adsorbed CHCHCHCHCHCH on Ir(100) by RPBE//rev-vdW-DF2 (remark: the same calculation in rev-vdW-DF2 missed its lab check) -> formation energy ΔEf with respect to gaseous CH4 and H2 5.89 eV
Zr(CH3CH(CH2)CH3)Br3 adsorbed on Al-terminated D023-ZrAl3(110) by optB88-vdW//rev-vdW-DF2 (remark: the same calculation in rev-vdW-DF2 missed its lab check) -> formation energy (reference phases: Zr(s), HBr(g), CH4(g), H2(g)) -4.37 eV
CH2CC adsorbed on Al-terminated NiAl(100) by RPBE//rev-vdW-DF2 (remark: the same calculation in rev-vdW-DF2 missed its lab check) -> formation energy ΔEf with respect to gaseous CH4 and H2 4.06 eV
CH3CHCH* on Al/Cu-terminated θ-CuAl2(101) by RPBE//rev-vdW-DF2 (remark: the same calculation in rev-vdW-DF2 missed its lab check) -> formation energy ΔEf with respect to gaseous CH4 and H2 3.27 eV
oxygen interstitial (O_i) in the vicinity of the monolayer WS2/a-HfO2 interface, 3.7 Å into the amorphous HfO2 from interface 2, bonded to 2 Hf at charge 0, bonded to 4 Hf at charge -2, Fermi level at the VBM of monolayer WS2, against O2 molecules by r²SCAN+rVV10 (remark: one site in one model; its depth differs with its charge; not checked against measurements) -> formation energy (q = -1) 1.42 eV
O_i in a-In-Ga-Zn-O (In:Ga:Zn = 4:2:3), at a site where it rests at charge 0 as a peroxide ion, with O bonded to In at 2.14 Å, In at 2.25 Å, In at 2.34 Å, and O bonded to In at 2.15 Å, Fermi level at the conduction band minimum, against ½O2 by DFT-r2SCAN (remark: a learned potential made the glass; not checked against measurements, and a related check on crystals missed; one site in one model) -> defect formation energy, q = 0 0.77 eV
adsorbed CCCHCHCC on Rh(100) by RPBE//rev-vdW-DF2 (remark: the same calculation in rev-vdW-DF2 missed its lab check) -> formation energy ΔEf with respect to gaseous CH4 and H2 8.09 eV
interstitial O near the interface of amorphous Al2O3 on amorphous InGaZn4O7, 0.1 Å into the amorphous Al2O3 from interface 1, bonded to 2 O at charge +2, bonded to 2 Al + 3 Zn at charge -2, Fermi level at the VBM of amorphous InGaZn4O7, against O2 molecules by DFT-r2SCAN (remark: one site in one model; not converged with the cell's size; its depth differs with its charge; not checked against measurements) -> formation energy (q = +2) 0.89 eV